First-principles data

| crystal | system | theory | remark | result |
|---|---|---|---|---|
| In-Zn-O in the amorphous phase (In:Zn at. ratio 1:3) | Zn atom (bonded to 4 O; 2.79 Å from the defect) at an O vacancy holding one H (charge -1; as H on metal; the missing O was bonded to 1 In and 3 Zn; nearest metals Zn at 1.5 Å, Zn at 2.0 Å, Zn at 2.1 Å, In at 2.1 Å and In at 3.5 Å) | HSE06 on r2SCAN geometries | such values missed their lab check; a learned potential made the glass; it may ionize in a larger cell; metals trap two of the electrons, and in HSE06 such forms are almost never as stable as charge +1 | QCC C_Q for Zn-67 30.7 MHz |
| amorphous InGaZnO4 of low density (4.75 g/cm³) | Zn atom (bonded to 4 O at 1.91 to 2.15 Å), defect-free, quenched sample 2 | r2SCAN with semicore states | such values missed their lab check; a learned potential made the glass | QCC C_Q for Zn-67 45.8 MHz |
| amorphous indium gallium zinc oxide with an atomic ratio of In:Ga:Zn = 1:1:4 | Zn atom (bonded to 4 O; 2.51 Å from the defect) at interstitial H (charge +1; as a hydroxyl; nearest metals Ga at 2.5 Å, Zn at 2.5 Å, Zn at 2.6 Å, Zn at 2.7 Å and In at 2.8 Å) | HSE06 on r2SCAN geometries | such values missed their lab check; a learned potential made the glass | QCC C_Q for Zn-67 -19.0 MHz |
| amorphous indium gallium zinc oxide with an atomic ratio of In:Ga:Zn = 5:1:3 | Zn atom (with a share of the trapped electrons; neighbours O at 1.95, 2.10 and 2.28 Å; nearest metal In at 2.68 Å; 2.45 Å from the defect) at interstitial H (charge -1; as a hydroxyl; nearest metals Zn at 2.4 Å, Zn at 2.4 Å, In at 2.7 Å, In at 2.7 Å and Ga at 2.7 Å) | HSE06 on r2SCAN geometries | such values missed their lab check; a learned potential made the glass; it may ionize in a larger cell; metals trap two of the electrons, and in HSE06 such forms are almost never as stable as charge +1 | QCC C_Q for Zn-67 -23.5 MHz; asymmetry η_Q of the quadrupole coupling tensor 0.52 |
| amorphous In-Zn oxide (In:Zn = 1:1) | Zn atom (bonded to 4 O; 2.47 Å from the defect) at interstitial H (charge +1; as a hydroxyl; nearest metals Zn at 2.3 Å, Zn at 2.5 Å, In at 2.6 Å, Zn at 2.9 Å and In at 2.9 Å) | r2SCAN | such values missed their lab check; a learned potential made the glass | QCC C_Q for Zn-67 22.9 MHz; asymmetry η_Q of the quadrupole coupling tensor 0.64 |
| amorphous Ga-Zn oxide (Ga:Zn = 1:5) | Zn atom (with a share of the trapped electrons; neighbours O at 1.96 and 2.05 Å; nearest metal Zn at 2.41 Å; 4.02 Å from the defect) at interstitial H (charge -1; as a hydroxyl; nearest metals Zn at 2.4 Å, Zn at 2.4 Å, Zn at 2.6 Å, Zn at 2.6 Å and Zn at 2.7 Å) | LAK on r2SCAN geometries | such values missed their lab check; a learned potential made the glass; metals trap two of the electrons, and in HSE06 such forms are almost never as stable as charge +1; includes a lasting rearrangement of the glass; the sign means little, as η is near 1 | QCC C_Q for Zn-67 39.6 MHz; asymmetry η_Q of the quadrupole coupling tensor 0.89 |
| amorphous indium gallium zinc oxide with an atomic ratio of In:Ga:Zn = 1:3:6 | Zn atom (bonded to 4 O; 2.72 Å from the defect) at an O vacancy (charge +2; the missing O was bonded to 1 Ga and 3 Zn; nearest metals Zn at 2.2 Å, Ga at 2.5 Å, Zn at 2.6 Å, Zn at 2.7 Å and Zn at 3.4 Å) | r2SCAN | such values missed their lab check; a learned potential made the glass; the sign means little, as η is near 1 | QCC C_Q for Zn-67 16.0 MHz; asymmetry η_Q of the quadrupole coupling tensor 0.90 |
| In-Zn-O in the amorphous phase (In:Zn at. ratio 1:5) | Zn atom (bonded to 4 O; 3.43 Å from the defect) at an O vacancy holding one H (charge -1; as H on metal; the missing O was bonded to 3 In; nearest metals In at 2.1 Å, In at 2.1 Å, In at 2.3 Å, In at 3.5 Å and Zn at 3.5 Å) | HSE06 on r2SCAN geometries | such values missed their lab check; a learned potential made the glass; it may ionize in a larger cell; metals trap two of the electrons, and in HSE06 such forms are almost never as stable as charge +1 | QCC C_Q for Zn-67 29.9 MHz |